r2SCAN meta-GGA run on TiMo2B2 (space group P4/mbm), (100) surface finished: workfunction = 4.21 eV
r2SCAN meta-GGA run on (211) Heusler Ni2HfAl surface (space group Fm-3m, #225), NM calculation finished: workfunction = 3.87 eV
r2SCAN meta-GGA run on (321) Ti6ZnGa surface (space group Pm-3, #200) finished: workfunction = 3.63 eV
r2SCAN meta-GGA run on Sc3Zr5N8 (space group R-3m, #166) finished: D_calc = 6.19 g/cm^3, decomposition energy (negative if stable) = 8 meV atom⁻¹, cohesive energy (E_coh) = 6.98 eV/atom, total DOS at the Fermi energy = 0.24 per eV per atom
the study of adsorption in HSE06+D4 (starting from r2SCAN's structures) run on Zr4Zn2N (space group Fd-3m), (111) surface (remark: on one of two sides that nearly tie) finished: E_ads of OH (HSE06+D4) = -2.70 eV, E_ads(H) − E_ads(OH) (HSE06+D4) = 1.15 eV
r2SCAN+rVV10 run on Mg3Hg12FeS16 (space group I-43m, #217) (remark: the magnetic order is undecided) finished: maximum magnetic moment on an individual atom = 3.29 μB, spontaneous magnetization = 0.00 T, energy of the lowest non-ferromagnetic order relative to the ferromagnetic state = -2 meV per magnetic atom
r2SCAN meta-GGA run on Zr5Ir3 (space group P6_122, #178) finished: D_calc = 10.97 g/cm^3, decomposition energy (negative if stable) = -8 meV atom⁻¹, cohesive energy (E_coh) = 7.05 eV/atom, total DOS at the Fermi energy = 0.73 per eV per atom
r2SCAN+rVV10 run on (10-12) Cs3P2I9 surface (space group P-3m1, #164) finished: surface formation energy = 0.19 J m⁻²
r2SCAN meta-GGA run on (111) Nb3W surface (space group Fm-3m, #225) finished: surface formation energy = 2.75 J m⁻²
r2SCAN+rVV10 run on Sc5Sb4S (space group I4/mmm, #139) finished: V/N = 23.7 Å^3/atom
r2SCAN0 run on Pd8Pt7NbF48 (space group R-3, #148) finished: D_calc = 6.27 g/cm^3, decomposition energy (negative if stable) = 28 meV atom⁻¹
r2SCAN meta-GGA run on ScZr (space group P-6m2, #187) finished: maximum magnetic moment on an individual atom = 0.14 μB, spontaneous magnetization = 0.07 T, unsigned degree of spin polarisation at EF = 3 %, energy of the lowest non-ferromagnetic order relative to the ferromagnetic state = 4 meV per magnetic atom
DD-r2SCANH with spin-orbit coupling run on CdBe4Te5 (space group I-4) finished: calculated VBM–CBM gap = 2.91 eV
HSE06 hybrid DFT run on zirconium titanate (space group P2/c, #13) finished: E_f = -3.38 eV/atom; vs measured: ZrTiO4 (Pbcn): formation enthalpy = -2024.1 kJ/mol (298 K)
r2SCAN meta-GGA run on dicalcium stannide (space group Pnma, #62) finished: V/N = 31.9 Å^3/atom
r2SCAN meta-GGA run on (112) TiAl3-type Pd3In surface (space group I4/mmm, #139) finished: workfunction = 4.76 eV